tetragonal HfTiO4 (hafnium titanate) [I-4m2], (1 0 0) surface plane, 3.9 Å slab by optB88-vdW → E_vac − E_VBM 7.50 eV
monoclinic GeSe2Sn [P21/m], two-dimensional crystal, 2-layer stack by SCAN → E_vac − E_VBM 4.86 eV
Al4C2Si [R-3m], (11-20) surface, 3.6 Å film by vdW-DF-cx → E_vac − E_VBM 4.35 eV
CdZnS2 [R3m], (11-20) surface, 8.0 Å film by GGA-PBE → E_vac − E_VBM 6.05 eV